Calculated properties

Calculations on the reaction F* + MoOCl4 → Cl* + MoOFCl3 on amorphous HfO2 with 6.7 F per nm² (1.19 nm² cell) with HSE06-D3(BJ)//r2SCAN+rVV10 (remark: not checked against measurements; one patch of a glass that a learned potential made; the slab has a lower form) yield a reaction energy (from the separated reactants to the adsorbed products) of -1.54 eV, a reaction energy (from the separated reactants to the separated products) of 0.14 eV and a desorption energy of the gaseous product of 1.68 eV.
Calculations on tetrakis(ethylmethylamido)hafnium adsorbed on alpha-cristobalite SiO₂(101) with a surface Cl concentration of 4.9 atoms nm⁻² (slab cell with a surface area of 1.63 nm²) with transition-state theory on rev-vdW-DF2//r2SCAN+rVV10 (remark: not checked against measurements) yield a log10 of the rate constant of molecular desorption in s⁻¹ (150 °C) of 12.9.
With transition-state theory on optB88-vdW//r2SCAN+rVV10, we obtain for MoO2Cl2 adsorbed on a full inhibitor layer of (dimethylamino)trimethylsilane (bound by SiMe3(NMe2) → SiC5H14N* + ½ H2; 1.9 per nm²) on bare iridium(111) (slab cell with a surface area of 1.59 nm²) (remark: not checked against measurements; with estimated vibrations) a Arrhenius activation energy of molecular desorption (400 °C) of 0.72 eV, a log10 of the rate constant of molecular desorption in s⁻¹ (250 °C) of 10.9 and a log10 of the rate constant of molecular desorption in s⁻¹ (400 °C) of 12.5.
Calculations on the reaction ZrCp(NMe2)3 → Zr(C5H5)(NMe2)2* + NMe2* (ZrCp(NMe2)3 = (cyclopentadienyl)tris(dimethylamido)zirconium) at a full inhibitor layer of butanethiol (bound by BuSH → C4H9S* + ½ H2; 6.1 per nm²), less one molecule per cell, on bare W(110) (1.48 nm² cell) with r2SCAN+rVV10 (remark: not checked against measurements; a surface atom is drawn up, over an unknown barrier; from a constrained structure, not a true saddle; the reference layer relaxed to a lower form) yield a transition-state energy (relative to the separated reactants) of 5.65 eV, an activation barrier (from the adsorbed state) of 6.29 eV and a shift of the transition-state energy by the inhibitor (inhibited less uninhibited surface, each at its best site) of 8.93 eV.
Calculations on the reaction Ru(EtCp)2 → C14H17Ru* + H* (by C-H scission; Ru(EtCp)2 = bis(ethylcyclopentadienyl)ruthenium) at a full inhibitor layer of octylphosphonic acid (bound by OctPO3H2 → PC8H18O3* + ½ H2; 5.7 per nm²), less one molecule per cell, on bare Ru(0001) (1.57 nm² cell, gas at 10 Pa) with transition-state theory on optB88-vdW//r2SCAN+rVV10 (remark: not checked against measurements; from a constrained structure, not a true saddle; the reference layer relaxed to a lower form; with estimated vibrations) yield a Arrhenius activation energy of the reaction from the adsorbed state (250 °C) of 3.49 eV, a log10 of the rate constant of the reaction from the adsorbed state in s⁻¹ (250 °C) of -20.8 and a log10 of the reaction probability per collision (250 °C) of -31.1.
Calculations on the reaction Mo(MeCp)(CO)(NO)* + H2 → MoH(CO)(NO)* + MeCpH on AlN(0001), with NH2 on three in four of the top Al atoms and NH3 on the rest, carrying the product of Mo(MeCp)(CO)2(NO) → Mo(MeCp)(CO)(NO)* + CO (slab cell with a surface area of 1.00 nm²) with HSE06-D3(BJ)//r2SCAN+rVV10 (remark: not checked against measurements; the adsorbed and transition states count from slightly different forms of the surface; the polar slab has an unscreened field; the reference surface relaxed to a lower form) yield an activation barrier (from the adsorbed state) of 1.46 eV.
With optB88-vdW//r2SCAN+rVV10, we obtain for HfCl4 adsorbed on a full inhibitor layer of bis(dimethylamino)dimethylsilane (bound by SiMe2(NMe2)2 → SiC4H12N* + C2H6N*; 1.1 per nm²), less one molecule per cell, on clean TiN (100) facet (slab cell with a surface area of 1.78 nm²) (remark: not checked against measurements) a molecular adsorption energy (negative if bound) of -3.47 eV.
Calculations on H2 adsorbed on amorphous MoO3 with 4.1 OH per nm² (a model of molybdenum's native oxide), carrying the product of O-H* + Ru(EtCp)(dmpd) → O-Ru(EtCp)* + Hdmpd (1.46 nm² cell, gas at 10 Pa) with transition-state theory on optB88-vdW//r2SCAN+rVV10 (remark: not checked against measurements; one patch of a glass that a learned potential made; the precursor's own reaction is doubtful) yield a log10 of the equilibrium fractional coverage by the intact molecule, ignoring reactions (250 °C) of -6.8.